{"compound": "W(CH3)6(ads) → W(CH2)(CH3)5(ads) + H(ads) on WSi2(112) (tetragonal, Si termination, W precoverage 18.5 nm⁻²)", "system": "slab cell with a surface area of 1.24 nm²", "method": "optB88-vdW//rev-vdW-DF2", "remark": "the same calculation in rev-vdW-DF2 missed its lab check on clean surfaces' barriers; the layer is metastable; only an estimate, as no saddle converged; further bonds break past the saddle", "energy of the transition state relative to the gas-phase reactant [eV]": -4.44}
{"compound": "amorphous oxide with a metal composition of In:Ga:Zn = 3:1:1", "system": "In atom (neighbours O at 2.06, 2.07, 2.29, 2.40 and 2.49 Å; H at 1.83 Å; nearest metal Ga at 2.99 Å; 1.83 Å from the defect) at interstitial H (charge -1; as H on metal; nearest metals In at 1.8 Å, In at 2.3 Å, In at 2.7 Å, In at 3.0 Å and Ga at 3.2 Å)", "method": "r²SCAN", "remark": "such values missed their lab check, which had only other elements; a learned potential made the glass; usually not the lowest form at this charge", "quadrupole coupling C_Q of ¹¹⁵In [MHz]": 343, "field-gradient asymmetry η": 0.80}
{"compound": "Ga-Zn-O in the amorphous phase (Ga:Zn at. ratio 1:5)", "system": "Zn atom (bonded to 3 O and 1 H; to 4 O without the defect; 1.93 Å from the defect) at an O vacancy holding one H (charge +1; as H on metal; the missing O was bonded to 1 Ga and 3 Zn; nearest metals Ga at 1.8 Å, Zn at 2.0 Å, Zn at 2.5 Å, Zn at 2.7 Å and Ga at 3.2 Å)", "method": "LAK on r2SCAN geometries", "remark": "such values missed their lab check; a learned potential made the glass", "quadrupole coupling C_Q of ⁶⁷Zn [MHz]": -38.2}
{"compound": "indium(III) phosphide", "system": "In_P center, charge +3, spin 1/2, about Cs symmetry, nucleus: In with 3 P at 2.49 to 2.56 Å and 1 In at 2.87 Å, 2.87 Å from the atom with the most spin, mean of 2 alike", "method": "PBEsol on HSE06 geometries", "remark": "this charge is never the stable one", "net spin on the atom (in its Voronoi cell) [electrons]": 0.128}
{"compound": "corundum (aluminium oxide)", "system": "Ca_Al-Zn_Al complex, charge -1, spin 1/2, about C1 symmetry, nucleus: Ca with 6 O at 2.08 to 2.34 Å, part of the defect, 4.11 Å from the atom with the most spin", "method": "DD-PBE0 on HSE06 geometries", "remark": "the isotropic part lacks core polarization", "isotropic ⁴³Ca hyperfine coupling a [MHz]": -11.8, "axial ⁴³Ca hyperfine coupling b (A∥ = a + 2b) [MHz]": -3.38}
{"compound": "gaseous InMe(OH)2", "system": "name: dihydroxo(methyl)indium", "method": "binary-encounter-Bethe (BEB) theory on Hartree-Fock orbitals with an ωB97M-V threshold", "remark": "this method missed its lab check", "peak total electron-impact ionization cross section [Å²]": 10.2}
{"compound": "α-cristobalite SiO2(101) with 4.9 single silanols per nm²", "system": "band of the bend of OH bonded to Si and Sn (one mode per cell) at the reacting site after the step Sn-O-H* + HfCl4 → Sn-O-HfCl3* + HCl (earlier: SnCl4 binds at O-H and loses Cl as HCl, then H2O replaces the grafted group's Cl with OH, releasing HCl (three times)), 1.6 nm² cell", "method": "GGA-PBEsol", "remark": "not checked against measurements; the product may have lower forms; rough, from few k-points", "infrared intensity (per cell, summed over both in-plane directions) [km/mol]": 140}
{"compound": "shorted capacitor of wurtzite Al0.67Sc0.33N (0001) on Mo(110) and under Ru(0001)", "system": "8 cation planes thick, ordered alloy with zigzag chains of the rarer cation, bcc Mo and hcp Ru strained to fit the film, abrupt single-domain model, polarized away from the top interface", "method": "LDA on r2SCAN+rVV10 geometries", "remark": "the same calculation in HSE06 missed its lab check", "electron barrier (interface that the polarization points away from) [eV]": 1.23, "electron barrier (interface that the polarization points toward) [eV]": 1.04, "hole barrier (interface that the polarization points away from) [eV]": 1.49, "hole barrier (interface that the polarization points toward) [eV]": 1.68}
{"compound": "baddeleyite-type hafnium dioxide", "system": "Sc_Hf-Ta_Hf complex, charge -1, spin 1/2, about C1 symmetry, nucleus: Hf with 7 O at 2.04 to 2.24 Å, 3.42 Å from the atom with the most spin", "method": "HSE", "net spin on the atom (in its Voronoi cell) [electrons]": 0.008, "net s spin on the atom (in its PAW sphere) [electrons]": 0.001, "net d spin on the atom (in its PAW sphere) [electrons]": 0.007}
{"compound": "cubic SrTiO3 (Pm-3m) doped with H on 2.08% of the O sites (1.0×10²¹ cm⁻³)", "system": "periodic charge-neutral doping, pristine r2SCAN lattice constants, SOC not included", "method": "TASK on r2SCAN geometries", "remark": "not checked against measurements", "Fermi level above the conduction band edge [eV]": 0.135}
{"compound": "HfZrO4", "space_group": "Pc", "system": "interstitial N, net spin 1 μB at charge -2 and 0 μB at charge -3", "method": "HISS", "remark": "one charge is never the lowest (negative U); the same atoms are lower as another defect; such barriers missed their lab check, and real ones can be far lower", "classical capture barrier from the configuration-coordinate curves (electron capture at charge -2) [eV]": 0.26, "Marcus capture barrier (electron capture at charge -2) [eV]": 0.29}
{"compound": "H diffusion along the coincidence interface of Mo(110) with N-terminated wurtzite AlN(000-1)", "system": "6:5 surface unit cells, twist angle 19.5°, in-plane strain in AlN of 1.4% and -0.6%", "method": "r²SCAN", "remark": "this method missed its lab check; an idealized interface", "segregation energy from its most stable site in bulk Mo (negative if bound) [eV]": -0.57}
{"compound": "Si(100)-(2×1) slab with one NH2 at the same end of every dimer in a row and one H at the opposite end", "system": "C atom (in C4F6; bonded to F and 2 C, and to Si of the surface; one of 2 alike) of reacted hexafluorobutadiene (turned into C4H4F6N2 (with H4N2 from the slab, on Si)), 0.85 nm⁻² coverage", "method": "PBEsol ΔSCF on r2SCAN+rVV10 geometries", "remark": "not checked against measurements; other products may be lower", "core-level C 1s binding-energy shift (relative to C bonded to 2 C and F in gaseous C4F6) [eV]": -3.07}
{"compound": "AlH2–Cl bond-breaking step AlH2Cl* → AlH2* + Cl* on Al-terminated D023-ZrAl3(110)", "method": "rev-vdW-DF2", "remark": "this method puts whole depositions too far uphill", "reaction energy (each species adsorbed separately) [eV]": 0.14}
{"compound": "Al2O3/In0.5Ga0.5As(110) interface with a nearby arsenic vacancy", "system": "3.1 Å into the In0.5Ga0.5As from interface 1, the upper (110) face of In0.5Ga0.5As against Al2O3, at a site bonded to 2 Ga + 2 In, Fermi level at the VBM of In0.5Ga0.5As, against grey As", "method": "r²SCAN", "remark": "one site in one model; not checked against measurements", "formation energy (charge +3) [eV]": 2.42, "formation energy (charge +2) [eV]": 2.16}
{"compound": "a regular C-O bond near the interface of SiO2 on 4H-SiC(1-100)", "system": "0.4 Å into the amorphous SiO2 from interface 1, total charge 0, reaction: C-O + H2 → C-H + H-O", "method": "r2SCAN + transition-state theory with a kT/h prefactor", "remark": "one path at one site in one model; may include a change elsewhere in the stack; not checked against measurements", "log10 of the zero-point-corrected forward rate per second (at 125 °C)": -18.0, "log10 of the zero-point-corrected forward rate per second (at 400 °C)": -5.2, "log10 of the zero-point-corrected reverse rate per second (at 125 °C)": -35.8, "log10 of the zero-point-corrected reverse rate per second (at 400 °C)": -15.7}
{"compound": "amorphous oxide with a metal composition of In:Ga:Zn = 3:2:1", "system": "O atom (bonded to 3 In; 3.10 Å from the defect) at an O vacancy holding one H (charge -1; as H on metal; the missing O was bonded to 2 In and 2 Ga; nearest metals Ga at 1.7 Å, Ga at 1.9 Å, In at 2.9 Å, In at 3.4 Å and In at 3.4 Å)", "method": "r²SCAN", "remark": "not checked against measurements; a learned potential made the glass; it may ionize in a larger cell; metals trap two of the electrons, and in HSE06 such forms are almost never as stable as charge +1; includes a lasting rearrangement of the glass; without the cell's charged background, about 0.2 eV higher per unit of positive charge; with the core hole its sign may differ", "initial-state O 1s binding-energy shift (relative to its element's mean in the defect-free film) [eV]": 0.00, "initial-state O 1s binding-energy shift (relative to the same atom without the defect) [eV]": 0.21}
{"compound": "anatase (titania)", "system": "Cr_Ti center, net spin moment: 1 μB for charge +3, 2 μB for charge +2", "method": "HISS", "remark": "the same atoms are lower as another defect; the spin is unsure; such barriers missed their lab check, and real ones can be far lower", "Marcus capture barrier (electron capture at charge +3) [eV]": 1.33}
{"compound": "hydrolytic cleavage of the silicon–germanium bond of the SiGe model compound Si(GeH3)(OH)2-GeH3 by H2O in an aqueous medium", "system": "in water alone, 1 additional explicit solvent water, direct route with no adduct", "method": "LC-ωPBE-D3(BJ)/SMD//B3LYP-D4", "remark": "this method missed its lab check; ωB97M-V's barriers for Ge and SiGe are far above those from measured etch rates", "Gibbs energy barrier at 25 °C (largest rise from the reactants or any minimum reached first) [kJ/mol]": 106.0, "log10 of the Eyring rate per bond in s⁻¹ (25 °C, in pure water)": -5.8}
{"compound": "tetragonal hafnium orthosilicate", "space_group": "No. 141", "system": "Ce_Hf center", "method": "r2SCAN with HSE06 band edges", "remark": "may be too deep; such peaks were too low in GaN; not checked against measurements", "emission peak if radiative (hole capture at charge -1) [eV]": 3.14}
{"compound": "reactant complex (RC) for the ligand-exchange reaction Ti(CH3)Cl3 + AlH(CH3)2 → TiH(CH3)Cl2 + Al(CH3)2Cl in the gas phase", "system": "multiplicity = 1", "method": "PW6B95-D3(BJ)//ωB97X-D3(BJ)", "remark": "not checked against measurements", "enthalpy at 298 K relative to the separated reactants [kJ/mol]": -54.3}
{"compound": "Ga:ZrO2 in the antipolar Pbca phase, 6.25 cation% Ga, with compensating V_O on 1.56% of O sites", "system": "ε_xx = ε_yy = -1% referred to the polar phase's (111) plane, this phase's own lowest-energy orientation, one SQS realization, Zr30Ga2O63", "method": "GGA-PBEsol", "remark": "not checked against measurements", "theoretical band gap (counting any defect levels) [eV]": 3.48}
{"compound": "cubic tungsten mononitride", "space_group": "No. 221", "system": "helium diffusing interstitially", "method": "RPBE + harmonic transition-state theory on rescaled r2SCAN geometries and vibrations", "remark": "not checked against measurements; one saddle of the network is mostly a move of host atoms, with an assumed prefactor; a lower path may have been missed", "log10 of the diffusivity in m²/s (100 °C)": -69.9, "log10 of the diffusivity in m²/s (400 °C)": -41.2, "log10 of the diffusivity in m²/s (800 °C)": -27.9, "activation energy of diffusion (Arrhenius slope at 400 °C) [eV]": 4.77, "log10 of the diffusion prefactor D0 in m²/s (400 °C)": -5.5}
{"compound": "Ga-Zn-O in the amorphous phase (Ga:Zn at. ratio 1:2)", "system": "O atom (bonded to 1 Ga and 2 Zn; 3.10 Å from the defect) at an O vacancy holding two H (charge +2; as one H on metal and a hydroxyl; the missing O was bonded to 1 Ga and 3 Zn; nearest metals Zn at 1.7 Å, Zn at 2.0 Å, Zn at 2.9 Å, Ga at 3.0 Å and Zn at 3.1 Å)", "method": "HSE06 on r2SCAN geometries", "remark": "such values missed their lab check; a learned potential made the glass; includes a lasting rearrangement of the glass", "quadrupole coupling C_Q of ¹⁷O [MHz]": 4.04}
{"compound": "tetragonal ordered In0.5Al0.5P", "space_group": "No. 115", "system": "Mg_i center, μ_i = μ_i(pure element) for every species", "method": "HSE", "remark": "a lower state may be missing; the guest may have taken a host atom's site; not checked against measurements", "formation energy with Fermi level at valence band top (charge 0) [eV]": 2.72}
{"compound": "Al(C2H5)3* → Al(C2H5)2* + C2H5* on Al/Al3Ta(110) (Al-terminated substrate, 17.2 added Al/nm²)", "system": "slab cell with a surface area of 1.4 nm²", "method": "harmonic transition-state theory on RPBE//rev-vdW-DF2", "remark": "the surface itself rearranges; may be too fast, as any rise to the separated fragments isn't counted", "log10 of the reaction probability per collision from the gas (300 °C)": -9.6}
{"compound": "monoclinic zirconium oxide", "space_group": "No. 14", "system": "F_O-Sc_Zr complex, charge +1, spin 1/2, on the O site with 3 Zr at a mean 2.09 Å, about C1 symmetry, nucleus: O with 3 Zr at 2.06 to 2.15 Å, 2.72 Å from the atom with the most spin", "method": "r2SCAN on HSE06 geometries", "remark": "in a test radical the isotropic part was over 25% off the all-electron value", "isotropic ¹⁷O hyperfine coupling a [MHz]": -8.75, "axial ¹⁷O hyperfine coupling b (A∥ = a + 2b) [MHz]": -10.5}
{"compound": "Ru", "space_group": "P63/mmc", "system": "in shear on (0001) along [2-1-10], other stresses relaxed", "method": "RPBE", "remark": "past the first instability in r2SCAN", "true shear stress (at 10.5% shear strain) [GPa]": 15.4, "true shear stress (at 14% shear strain) [GPa]": 17.3, "true shear stress (at 15.8% shear strain) [GPa]": 17.6, "true shear stress (at 17.5% shear strain) [GPa]": 17.4, "true shear stress (at 18.4% shear strain) [GPa]": 17.0, "true shear stress (at 19.2% shear strain) [GPa]": 16.6}
{"compound": "intermediate of the gas-phase ligand exchange Ta(N(CH3)2)5 + SiH2Cl2 → Ta(N(CH3)2)4Cl + SiH2ClN(CH3)2", "system": "2S+1 = 1, both reactant-side and product-side bonds present", "method": "ωB97X-D3(BJ)", "Si-N distance (bond that the reaction forms) [Å]": 1.94, "Si-N Mayer bond order (bond that the reaction forms)": 0.68}
{"compound": "Ga-Zn-O in the amorphous phase (Ga:Zn at. ratio 1:1)", "system": "O atom (bonded to 3 Zn at 1.90 to 1.92 Å), defect-free, melt-quenched sample 3", "method": "r²SCAN", "remark": "such values missed their lab check; a learned potential made the glass", "quadrupole coupling C_Q of ¹⁷O [MHz]": 5.30, "field-gradient asymmetry η": 0.62}
{"compound": "3C-SiC", "space_group": "F-43m", "system": "Au on Si's site, 3C polytype, charge +1, spin 1, about C1 symmetry, nucleus: C with 4 Si at 1.88 to 1.89 Å, 6.38 Å from the atom with the most spin", "method": "HSE", "remark": "the ground state is unsure", "principal ¹³C hyperfine value (smallest in size) [MHz]": 4.63, "principal ¹³C hyperfine value (middle in size) [MHz]": 4.66, "principal ¹³C hyperfine value (largest in size) [MHz]": 9.87, "core-polarization part of the isotropic ¹³C hyperfine coupling [MHz]": -1.75}
{"compound": "Ga-Zn-O in the amorphous phase (Ga:Zn at. ratio 2:1)", "system": "O atom (neighbours Ga at 1.89 Å (which has 4 O), Ga at 1.91 Å (5 O), Ga at 1.98 Å (5 O), Zn at 2.12 Å (4 O); 3.74 Å from the defect) at an O vacancy (charge +2; the missing O was bonded to 2 Ga and 1 Zn; nearest metals Zn at 2.2 Å, Ga at 2.9 Å, Ga at 3.4 Å, Ga at 3.4 Å and Zn at 3.4 Å)", "method": "LAK ΔSCF on r2SCAN geometries", "remark": "not checked against measurements; a learned potential made the glass; includes a lasting rearrangement of the glass; without the cell's charged background, about 0.2 eV higher per unit of positive charge", "core-level O 1s binding-energy shift (relative to its element's mean in the defect-free film) [eV]": -0.03}